Calculated properties

2H-TaS2, V_{S} (q = 0), 24-site supercell, μ_Ta at the Ta-rich limit by MACE-MPA-0 (machine-learned potential) (remark: doubtful: it includes the strain energy of another functional's geometry) → formation energy 0.87 eV
Ta5NbN3 (Cm), neutral Ta interstitial, 27-atom cell, from the pure elements by DFT (LDA) (remark: doubtful: it includes the strain energy of another functional's geometry) → formation energy 8.01 eV
ScZnGaO4 (R3m), V_{O} (q = 0) (next to 3 Sc and 1 Zn), 28-atom cell, chemical potentials of the pure elements by DFT-PBE (remark: doubtful: it includes the strain energy of another functional's geometry) → formation energy 5.03 eV
ordered W0.5Mo0.5S0.5Se1.5 (P3m1), S_{W} (q = 0), 24-atom cell, chemical potentials of the pure elements by PET-OMat-S+D3(BJ) (machine-learned potential) → formation energy 4.09 eV
ordered NbW0.5Mo0.5Se4 (Pmm2), V_{Nb} (q = 0) (site 2 of 2), 24-atom cell, chemical potentials of the pure elements by rev-vdW-DF2 → formation energy 4.09 eV
CdZn2STe2 (Cm), neutral Te vacancy (next to 2 Cd and 2 Zn), 36-atom cell, from the pure elements by DFT-PBEsol → formation energy 2.11 eV
Cu (Fm-3m), neutral H interstitial, 27-atom cell, from the pure elements by DFT-PBEsol (remark: doubtful: it includes the strain energy of another functional's geometry) → formation energy 0.02 eV
Si-XII, V_{Si} (q = 0) (site 1 of 2), 32-atom cell, chemical potentials of the pure elements by MS2 (remark: doubtful: it includes the strain energy of another functional's geometry) → formation energy 3.49 eV